Simulation summary

At the r2SCAN level, P on Si's site near Si on V's site in VSi2 (P6222, No. 180) (remark: not checked against measurements) shows a formation energy relative to that of off-center P on V's site of -0.32 eV. According to r²SCAN+rVV10//rev-vdW-DF2, Ir(CH2CHCH2)(CO)3* + O* → Ir(CO)3* + CH2CH(CH2)O* over Ir(211) at an O precoverage of 7.7 per nm² (in-plane cell area 1.82 nm²) (remark: the same calculation in rev-vdW-DF2 missed its lab check on clean surfaces' barriers; the clean surface was searched harder than the layer; an earlier saddle may be higher; the clean surface's cell may differ in width; the clean surface's value is doubtful) has a difference in gas-referenced transition-state energy between the covered and clean surfaces (covered − clean) of 2.87 eV. According to r²SCAN+rVV10, wurtzite GaN with Ca on 25% of the cation sites and Sn on 25% of the cation sites (stress-free, one quasi-random Ga24Ca12Sn12N48 cell, lowest unconstrained path found for polarization reversal in 48 formula units) (remark: not checked against measurements) has a switching barrier Eb of 66.7 meV per formula unit. At the r²SCAN+rVV10 level, the ligand transfer F* + Al(CH3)3 → CH3* + AlF(CH3)2, which hands CH3 to a top Zr atom (originally bonded to 6 F; already with 1 CH3 in place of as many F) on β-phase ZrF4(100) (surface area of 1.54 nm² per cell) (remark: not checked against measurements; the product has a lower form) shows an energy of reaction between the separated reactants and the separated products of 0.91 eV and a product desorption energy of 1.67 eV.